According to r²SCAN, tetragonal V₃Ta₅ (space group P4/mmm) has a volume of 16 Å³ per atom.
At the PET-OMat-S (machine-learned potential) level, orthorhombic RePt₅ (space group Cmmm) shows a volume of 15 Å³ per atom.
According to r²SCAN, trigonal NaSrInF₆ (space group P312) has a volume of 16 Å³ per atom.
According to EAM (force field), rhombohedral CuAl₄ (space group R-3m) has a volume of 16 Å³ per atom.
At the r²SCAN level, zinc blende GaSb (-1.2% biaxial strain parallel to (111)) shows a volume of 28 Å³ per atom.
According to vdW-DF2, tetragonal InAlP₂ (space group P-4m2) (+1% biaxial strain parallel to (001)) has a volume of 25 Å³ per atom.
According to PET-OMat-S (machine-learned potential), InGaNAs (space group Pmn21) has a volume of 19 Å³ per atom.
At the r2SCAN+D3(BJ) level, rhombohedral Bi₃AsSe₃Te₃ (space group R3m) shows a volume of 30 Å³ per atom.